Task: estimate the vdW-DF-C09 result for Ti6IrBi in Pm-3.
Answer: D(E) averaged from about 0.2 eV below to about 0.2 eV above EF 1.137 states/eV per atom

Task: estimate the vdW-DF2 result for SnHf₂O in #43 (under 4 GPa pressure).
Answer: D(E) averaged from about 0.2 eV below to about 0.2 eV above EF 0.284 states/eV per atom

Task: estimate the HSE06 result for AuRuTaMg in #216 (lattice parameters set to MgTaRuIr values).
Answer: D(E) averaged from about 0.2 eV below to about 0.2 eV above EF 0.486 states/eV per atom and average vF 5.547 10⁵ m/s

Task: estimate the SCAN result for TaAs in #189.
Answer: D(E) averaged from about 0.2 eV below to about 0.2 eV above EF 0.408 states/eV per atom

Q: What does HSE06 give for YbCoIn5 in P4/mmm?
A: The D(E) averaged from about 0.2 eV below to about 0.2 eV above EF is 0.248 states/eV per atom.

Task: estimate the r2SCAN+D3(BJ) result for NbSiSe in P4/nmm (+1.6% biaxial strain in the (001) plane).
Answer: D(E) averaged from about 0.2 eV below to about 0.2 eV above EF 0.400 states/eV per atom, strain energy Es 7.299 meV/atom and average of the two in-plane principal stresses (tension taken as positive) 4.159 GPa

Task: estimate the HSE06 result for CrBaSe₃ in #221 (lattice parameters set to BaMoSe₃ values).
Answer: D(E) averaged from about 0.2 eV below to about 0.2 eV above EF 0.346 states/eV per atom, electron spin polarization in an energy window around EF 15.16 % and largest atomic spin magnetic moment 2.988 μ_B

Q: What does WC give for AlIr₆Zr in #123 (-1% [001] uniaxial strain)?
A: The D(E) averaged from about 0.2 eV below to about 0.2 eV above EF is 0.841 states/eV per atom.

Task: estimate the AM05 result for Sn₃Ni₃Au in #8.
Answer: D(E) averaged from about 0.2 eV below to about 0.2 eV above EF 0.466 states/eV per atom

Q: What does PBEsol give for In₂CuCo₂ in #139 (remark: doubtful)?
A: The D(E) averaged from about 0.2 eV below to about 0.2 eV above EF is 0.868 states/eV per atom.

Q: What does r2SCAN give for Y4Sb3S in Pmm2 (on the lattice of Y4Sb3Se)?
A: The D(E) averaged from about 0.2 eV below to about 0.2 eV above EF is 0.344 states/eV per atom.

Task: estimate the LDA result for Fe₂CoNb₃ in #123.
Answer: D(E) averaged from about 0.2 eV below to about 0.2 eV above EF 1.150 states/eV per atom, electron spin polarization in an energy window around EF 37.65 % and largest atomic spin magnetic moment 1.227 μ_B

Q: What does rMS-RPBEl give for Pt₆Pd₂Si in #71?
A: The D(E) averaged from about 0.2 eV below to about 0.2 eV above EF is 1.012 states/eV per atom.

Task: estimate the PBEsol result for NbW2Se2Te4 in P3m1.
Answer: D(E) averaged from about 0.2 eV below to about 0.2 eV above EF 0.448 states/eV per atom

Task: estimate the HSE06 result for Pt₃RuZr₂Si₄ in #115.
Answer: D(E) averaged from about 0.2 eV below to about 0.2 eV above EF 0.253 states/eV per atom

Q: What does GW (G0W0@PBEsol) give for CsCl-type CoSi in #221 ((001) in-plane biaxial strain of -4.5%, no out-of-plane cell relaxation)?
A: The D(E) averaged from about 0.2 eV below to about 0.2 eV above EF is 0.633 states/eV per atom and the electron spin polarization in an energy window around EF is -34.98 %.

Task: estimate the SCAN+rVV10 result for CaLaAuZn in F-43m.
Answer: D(E) averaged from about 0.2 eV below to about 0.2 eV above EF 0.631 states/eV per atom and average vF 4.704 10⁵ m/s

Q: What does HSE06 give for Mo₅V in #65?
A: The D(E) averaged from about 0.2 eV below to about 0.2 eV above EF is 0.429 states/eV per atom, the GH is 134.4 GPa, the Hill Young's modulus EH is 346.8 GPa, the Poisson's ratio νH in the Hill approximation is 0.291, the aggregate compressional wave velocity VP is 6.818 km s⁻¹ and the transverse elastic wave velocity in the polycrystal is 3.704 km s⁻¹.

Q: What does PBEsol give for ZnNi₄Sc in #216 ((001) plane strained biaxially by +0.75%)?
A: The D(E) averaged from about 0.2 eV below to about 0.2 eV above EF is 0.645 states/eV per atom, the strain energy Es is 1.090 meV/atom and the average of the two in-plane principal stresses (tension taken as positive) is 1.861 GPa.

Q: What does HSE06 give for CuRu₄Mo in #97?
A: The D(E) averaged from about 0.2 eV below to about 0.2 eV above EF is 0.907 states/eV per atom.

Q: What does PBEsol give for ZnSn₃Se₄ in #166?
A: The D(E) averaged from about 0.2 eV below to about 0.2 eV above EF is 0.100 states/eV per atom.

Task: estimate the r2SCAN result for RuCu2 in P-3m1.
Answer: D(E) averaged from about 0.2 eV below to about 0.2 eV above EF 0.794 states/eV per atom and average vF 4.519 10⁵ m/s

Q: What does LDA give for Al₄CuPt₅ in #123 (lattice parameters set to Ni₅CuAl₄ values)?
A: The D(E) averaged from about 0.2 eV below to about 0.2 eV above EF is 0.336 states/eV per atom.

Q: What does HSE06 give for Au₂Pd₄PtNi in #139?
A: The D(E) averaged from about 0.2 eV below to about 0.2 eV above EF is 0.351 states/eV per atom, the electron spin polarization in an energy window around EF is -44.44 % and the largest atomic spin magnetic moment is 1.505 μ_B.